formula  case  method  remark  magnitude of the difference between its faces' vacuum levels [eV]
unsupported (011) nanosheet comprising 8 cationic layers of m-HfO2 (P21/c)  double-sided H2O adsorption, 3 per side per 37 Å² cell  r2SCAN on r2SCAN+rVV10 geometries  not checked against measurements; sensitive to the arrangement of H  0.01